formula	space group	method	remark	energy of mixing ΔE_mix (reference states: MnAuGa2 and ReAuGa2, both in space group Pmma) [meV per atom]
Mn3ReAu4Ga8	Fmm2	r²SCAN	doubtful: it includes the strain energy of another functional's geometry	-36.02
MnRe3Au4Ga8	Fmm2	r²SCAN	doubtful: it includes the strain energy of another functional's geometry	-24.44